Formula & Space group & Case & Theory & Remark & Isotropic shear modulus μ (Hill approximation) [GPa] & Modulus of elasticity (Hill average) [GPa] & Highest phonon frequency at q = 0 for the cell used in the calculation [cm⁻¹] & Hill-averaged Poisson ratio & Longitudinal wave velocity of the polycrystalline aggregate [km s⁻¹] & Transverse acoustic velocity v$_T$ in polycrystalline form [km s⁻¹] \\
\hline
FePtCo$_2$Mn$_4$Pd$_4$ & P1, #1 & superlattice with 2/2 periodicity & MACE-MPA-0 (machine-learned potential) & not the ground state & 51.98 & 137.5 & 236.0 & 0.322 & 4.484 & 2.296 \\